Calculations on Ca on Hf's site next to W on Hf's site in monoclinic HfO2 [P21/c] (charge -2, spin 1, about C1 symmetry, nucleus: Hf with 7 O at 2.04 to 2.24 Å, 3.4 Å from the atom with the most spin) with DFT-HSE06 (remark: hardly checked against measurements for such a metal; the isotropic part lacks core polarization) yield a principal component of A(¹⁷⁷Hf) with the smallest absolute value of 7.73 MHz, a ¹⁷⁷Hf principal hyperfine coupling constant (middle by magnitude) of 8.17 MHz and a largest-magnitude principal value of the ¹⁷⁷Hf hyperfine tensor of 8.69 MHz.